Computed values

Compound	Case	Theory	Remark	Distance from the vacant site to In (the 3 nearest In) [Å]	Distance from the vacant site to In (the 4th nearest In) [Å]
hexagonal indium nitride	N vacancy, defect charge of +1	HSE06	a lower structure may have been missed; this charge state may not be the stable one	2.16	2.21